With DFT-PBEsol, we obtain for B₆PAs₃Sb₂ (#156) a calculated widest gap in the density of states around E_F of 0.300 eV and a calculated occupied-unoccupied gap of 0.300 eV. With DFT (r2SCAN), we obtain for a substitutional Mo impurity at the Ta site (Mo_Ta) (site 3 of 3) in VTa₃NbC₅ (#160) (11.1% Mo substitution) an electronic DOS in a window of about ±0.4 eV centered on the Fermi energy of 0.391 states/eV per atom. With TPSS, we obtain for Ca₄IrRh₂PtSi₄ (#6) an electronic DOS in a window of about ±0.4 eV centered on the Fermi energy of 0.499 states/eV per atom. Calculations on MgHg₃S₃Se(11-20) (#160) (film 10.4 angstroms in thickness) with DFT (r2SCAN) yield a valence band maximum below the vacuum level of 5.79 eV. Calculations on TiFe₃C (#221) with DFT (r2SCAN) yield a cell length a of 3.714 angstrom. Calculations on CuBiSF₂(110) (#63) (film 7.3 angstroms in thickness) with hybrid DFT (HSE06) yield a calculated minimum direct energy gap of 3.601 eV. Calculations on CsRbBr₂F₂(100) (#107) (film 4.2 angstroms in thickness) with DFT-PBEsol yield an electron affinity of 2.45 eV. With DFT-PBEsol, we obtain for Fe substituting for Sn in orthorhombic SrSnO3 (Pnma) (1 in 8) a net spin magnetisation per cell of 4 Bohr magnetons and a highest spin moment of any atom of 3.048 Bohr magnetons. With DFT-PBEsol, we obtain for the (11-20) surface of CuCrS2 (R3m) (6.9 Å film) a magnetic moment of 0.75 Bohr magnetons per atom. With hybrid DFT (HSE06), we obtain for BaPtZn₃(100) (#107) (film 4.4 angstroms in thickness) a calculated VBM–CBM gap of 0.00 eV. With DFT-PBEsol, we obtain for Ti₄MoN₄(100) (#87) (film 13.2 angstroms in thickness) an electronic DOS in a window of about ±0.2 eV centered on the Fermi energy of 0.461 states/eV per atom. With r²SCAN+D3(BJ), we obtain for Nb₂TiC₃(010) (#12) (film 9.3 angstroms in thickness) an electronic DOS in a window of about ±0.2 eV centered on the Fermi energy of 0.397 states/eV per atom.